DFT results

| compound | functional | remark | substitutional Ga energy relative to the most stable Ga site there [eV] | energy of the Ga_Rh–V_Rh pair relative to the most stable Ga state there [eV] |
|---|---|---|---|---|
| transgranular (lattice) diffusion of Ga in fcc Rh | r²SCAN | this method missed its lab check | 0.00 | 1.72 |